With r2SCAN+rVV10, we obtain for MeOH adsorbed on bare Si(111), with adatoms and rest atoms (2×2) (molecularly adsorbed at 0.65 per nm²) a shortest bond from adsorbate O to surface Si of 2.01 Å, a largest change in C-O bond length on adsorption of 0.043 Å, a largest change in O-H bond length on adsorption of 0.009 Å and a largest change in C-H bond length on adsorption of -0.008 Å.